DFT results

a-SiO2 with OH coverage of 4.1 nm⁻², surface O atom (bonded to Si, and to Hf of the adsorbate; 0.7 Å below the adsorbate-free surface's top heavy atom) beside reacted Hf(OEt)4 (split into C6H15HfO3 (on O) and C2H5O (on Si)), at a coverage of 0.34/nm² by r²SCAN on r²SCAN+rVV10 geometries (remark: one small patch, and a learned potential made the glass; the surface is metastable, as it has a lower form; other products may be lower) → ground-state QTAIM charge of O -1.50 e, O Bader charge (core-hole state, incl. hole charge) -0.85 e
monoclinic hafnia (space group P2_1/c), O self-interstitial, charge 0, on the O site with 3 Hf at 2.04 to 2.14 Å, atom: O with 1 O at 1.49 Å and 3 Hf at 2.15 to 2.28 Å, bonded to the defect's own O by DFT-r2SCAN → O Bader charge q (ground state) -0.71 e, shift in the QTAIM atomic charge of O from its value in the defect-free crystal 0.58 e